[r2SCAN+rVV10] Ba5Zn3O (space group P4/mmm, #123), (001) surface plane: surface energy = 0.30 J/m^2